{"formula": "F6 Pt1 Zn1", "sg": "P-31c, no. 163", "xc": "DFT (r2SCAN)", "Zn 3d orbital occupancy per atom": 9.9, "centre of gravity of the occupied Zn 3d states with respect to the top of the valence band [eV]": -3.77, "Pt 5d orbital occupancy per atom": 7.4, "centre of gravity of the occupied Pt 5d states with respect to the top of the valence band [eV]": -3.10, "F 2p orbital occupancy per atom": 5.6, "centre of gravity of the occupied F 2p states with respect to the top of the valence band [eV]": -3.59}
{"formula": "Ir2 Te2 Y5", "sg": "Cmce, no. 64", "xc": "r²SCAN+rVV10", "Te 5p orbital occupancy per atom": 4.6, "DOS-weighted average of E − EF over occupied Te 5p states [eV]": -3.86}
{"formula": "zinc telluride", "sg": "R-3m, no. 166", "xc": "r²SCAN+rVV10", "Zn 3d orbital occupancy per atom": 10, "centre of gravity of the occupied Zn 3d states with respect to the top of the valence band [eV]": -7.16, "Te 5s orbital occupancy per atom": 1.9, "centre of gravity of the occupied Te 5s states with respect to the top of the valence band [eV]": -11.11, "Te 5p orbital occupancy per atom": 4.9, "centre of gravity of the occupied Te 5p states with respect to the top of the valence band [eV]": -2.49}
{"formula": "SrCaZn2", "sg": "Pmc21", "xc": "DFT (r2SCAN)", "Zn 3d orbital occupancy per atom": 10, "DOS-weighted average of E − EF over occupied Zn 3d states [eV]": -7.35}